Task: estimate the HSE result for Pb2SnSeS2 [C2/c].
Answer: E_f -0.50 eV atom⁻¹

Q: What does PET-OMat-S (machine-learned potential) give for TiRuV2N4 [P3m1]?
A: The E_f is -0.81 eV atom⁻¹.

Task: estimate the optPBE-vdW result for Fe2Co [P-3m1].
Answer: E_f -0.05 eV atom⁻¹

Q: What does r²SCAN give for ScAu5Si [P4/mmm]?
A: The E_f is -0.32 eV atom⁻¹.

Q: What does LDA give for TaWMo2Si8 [Pmmm] (remark: doubtful: it includes the strain energy of another functional's geometry)?
A: The E_f is -0.52 eV atom⁻¹.

Task: estimate the BLYP result for LaSc2In2N5 [Imm2] (remark: doubtful: it includes the strain energy of another functional's geometry).
Answer: E_f -0.96 eV atom⁻¹

Q: What does HSE give for W3VSe4Te4 [Pmm2] (remark: doubtful: it includes the strain energy of another functional's geometry)?
A: The E_f is -0.40 eV atom⁻¹.

Q: What does rev-vdW-DF2 give for Zr6PtSb2 [P-62m] (remark: doubtful: it includes the strain energy of another functional's geometry)?
A: The E_f is -0.74 eV atom⁻¹.

Task: estimate the GGA-PBEsol result for LaNaS2 [R3m].
Answer: E_f -1.80 eV atom⁻¹

Task: estimate the GGA-PBEsol result for RuSi [Pnma].
Answer: E_f -0.61 eV atom⁻¹
Measurements on RuSi (phase not stated) find a formation enthalpy of -84.098 kJ/mol.

Task: estimate the PET-OMAD-S (machine-learned potential) result for TiW2C2 [Immm].
Answer: E_f -0.36 eV atom⁻¹

Q: What does r2SCAN+D3(BJ) give for Sr2OsO6 [P-3]?
A: The E_f is -2.14 eV atom⁻¹.

Task: estimate the vdW-DF2 result for Cs3RbCu2As2 [Pm].
Answer: E_f -0.53 eV atom⁻¹

Q: What does r2SCAN+SOC give for ZrHf2Ru3 [P4/mmm]?
A: The E_f is -0.82 eV atom⁻¹.

Task: estimate the r²SCAN result for Ni7Ag [Fm-3m].
Answer: E_f 0.18 eV atom⁻¹

Q: What does MACE-MPA-0 (machine-learned potential) give for MgHgSe2 [C2/m]?
A: The E_f is -0.67 eV atom⁻¹.